Calculated properties

CdZn5O6 (Cm), N substituting for O (site 5 of 6), 8.33% N
functional: DFT (r2SCAN)
lattice constant a: 17.13 Å
lattice constant b: 3.290 Å
lattice constant c: 5.668 Å
mean distance from the doped site to its 4 nearest neighbours: 1.955 Å
change in volume per atom: 0.086 %

yttrium zirconium arsenide YZrAs (I4/mmm)
functional: DFT (r2SCAN)
lattice constant a: 4.079 Å
lattice constant c: 15.96 Å

intermetallic Ni2In3 (P-3m1), Ca replacing In (6-fold site), substituted fraction x = 1/18
functional: DFT (r2SCAN)
lattice constant a: 4.424 Å
lattice constant c: 5.268 Å
mean distance from the doped site to its 6 nearest neighbours: 2.765 Å
change in volume per atom: 1.510 %

strontium gallium aluminum sulfide SrGaAlS4 (P4/nbm), Hg replacing Al, substituted fraction x = 1/4
functional: DFT (r2SCAN)
lattice constant a: 7.443 Å
lattice constant c: 6.054 Å
mean distance from the doped site to its 4 nearest neighbours: 2.501 Å
change in volume per atom: 0.639 %

copper bismuth selenide CuBiSe2 (Pnma), Te replacing Se (4-fold site), substituted fraction x = 1/16
functional: DFT (r2SCAN)
lattice constant a: 6.572 Å
lattice constant b: 4.120 Å
lattice constant c: 15.03 Å
mean distance from the doped site to its 2 nearest neighbours: 2.571 Å
change in volume per atom: 1.223 %

MgTi2Sn (P4/mmm)
functional: DFT (r2SCAN)
lattice constant a: 4.145 Å
lattice constant c: 4.339 Å

Fe4S2TeSe (P4mm)
functional: r2SCAN+D3(BJ)
lattice constant a: 3.639 Å
lattice constant c: 5.394 Å
density: 5.744 g/cm³
mean distance to the nearest neighbour: 2.192 Å
mean distance from Se to its 4 nearest neighbours: 2.287 Å
mean distance from Te to its 4 nearest neighbours: 2.459 Å

Cu2ZnGeS3Te (Cm)
functional: DFT (r2SCAN)
lattice constant a: 7.785 Å
lattice constant b: 7.658 Å
lattice constant c: 6.695 Å

scandium titanium silicide ScTiSi, film, in (001) orientation,, thickness: approx. 7 Å, indexing: ordered cell
functional: DFT (PBEsol)
lattice constant a: 3.837 Å
mean distance to the nearest neighbour: 2.711 Å
height between the outermost atoms: 4.832 Å

Hf2TiSi2 (P4/mbm)
functional: DFT (r2SCAN)
lattice constant a: 6.801 Å
lattice constant c: 3.699 Å
density: 8.948 g/cm³
mean distance to the nearest neighbour: 2.574 Å
mean distance from Si to its 9 nearest neighbours: 2.691 Å

intermetallic BaSrCu (P1), Au replacing Cu (site 2 of 2), substituted fraction x = 1/12
functional: DFT (PBEsol)
lattice constant a: 4.350 Å
lattice constant b: 7.419 Å
lattice constant c: 8.042 Å
mean distance from the doped site to its 2 nearest neighbours: 2.602 Å
change in volume per atom: 0.464 %

Ca2CrTaO6 (C2/m)
functional: DFT (r2SCAN)
remark: not the ground state
lattice constant a: 9.418 Å
lattice constant b: 5.477 Å
lattice constant c: 5.480 Å

rock-salt HfN (Fm-3m), Li substituting for Hf, 6.25% Li
functional: DFT (r2SCAN)
lattice constant a: 4.498 Å
mean distance from the doped site to its 6 nearest neighbours: 2.256 Å
change in volume per atom: -0.904 %

calcium yttrium zirconium arsenide CaY2ZrAs4 (P2/m), Si replacing As (next to 1 Ca, 3 Y and 2 Zr), substituted fraction x = 1/16
functional: DFT (r2SCAN)
lattice constant a: 7.003 Å
lattice constant b: 4.055 Å
lattice constant c: 7.080 Å
mean distance from the doped site to its 6 nearest neighbours: 2.864 Å
change in volume per atom: 0.096 %

silver copper antimonide AgCuSb (I4/mmm)
functional: DFT (r2SCAN)
lattice constant a: 4.227 Å
lattice constant c: 12.66 Å
density: 8.610 g/cm³
mean distance to the nearest neighbour: 2.726 Å
shortest distance between two atoms: 2.713 Å

intermetallic MoPt2Cu (P4/mmm), W replacing Mo, substituted fraction x = 1/8
functional: DFT (r2SCAN)
lattice constant a: 2.768 Å
lattice constant c: 7.468 Å
mean distance from the doped site to its 12 nearest neighbours: 2.750 Å
change in volume per atom: 0.078 %